Calculated properties

Ruddlesden-Popper Ba2PbO4 (space group I4/mmm); r2SCAN; K_0 97 GPa
SrPd2Sn (space group R-3m); r2SCAN; nearest-neighbour Pd–Sn distance 2.70 Å; nearest-neighbour Sr–Pd distance 3.10 Å